Co3Fe in Pmmn was studied in r²SCAN (remark: doubtful: it includes the strain energy of another functional's geometry), where its formation energy from the elements equals 0.0 eV/atom.

Within MACE-MPA-0 (machine-learned potential), CO in Fm-3m (remark: doubtful: it includes the strain energy of another functional's geometry) is found to have a formation energy from the elements of 2.2 eV/atom.

BaGaO3 in Pm-3m was studied in r²SCAN, where its formation energy from the elements equals -2.2 eV/atom.

Within r²SCAN+SOC, SnSi2 in Fm-3m (remark: doubtful: it includes the strain energy of another functional's geometry) is found to have a formation energy from the elements of 0.9 eV/atom.

CrNi3V4 in P4/mmm was studied in PET-OMat-S (machine-learned potential), where its formation energy from the elements equals 0.0 eV/atom.

Al2BaO6Zr in R32 was studied in WC (remark: doubtful: it includes the strain energy of another functional's geometry), where its formation energy from the elements equals -3.1 eV/atom.

Within vdW-DF, TiNiGe4 in F222 (remark: doubtful: it includes the strain energy of another functional's geometry) is found to have a formation energy from the elements of 0.1 eV/atom.

Within AM05, AlScSi2 in P-3m1 (remark: doubtful: it includes the strain energy of another functional's geometry) is found to have a formation energy from the elements of -0.4 eV/atom.

Within RPA@r²SCAN, ordered Zr0.5Ti0.5NiSi in P-4m2 is found to have a formation energy from the elements of -0.7 eV/atom.

CoO7S2 in P-1 was studied in r²SCAN (remark: doubtful: it includes the strain energy of another functional's geometry), where its formation energy from the elements equals -1.4 eV/atom.

Within r²SCAN, Sr4AuCu3 in Pmm2 is found to have a formation energy from the elements of -0.2 eV/atom.

Within r²SCAN, CHfTi2 in Cmmm is found to have a formation energy from the elements of -0.5 eV/atom.

Ta4V2MnFe in P4/mmm was studied in r²SCAN (remark: doubtful: it includes the strain energy of another functional's geometry), where its formation energy from the elements equals 0.0 eV/atom.

ordered In0.2Ga0.8N in Cm was studied in LDA (remark: doubtful: it includes the strain energy of another functional's geometry), where its formation energy from the elements equals -0.8 eV/atom.

CdGa2O6Si in P-6m2 was studied in GGA-PBEsol (remark: doubtful: it includes the strain energy of another functional's geometry), where its formation energy from the elements equals -1.5 eV/atom.

AlC2N3Ti4 in R3m was studied in GGA-PBEsol, where its formation energy from the elements equals -1.4 eV/atom.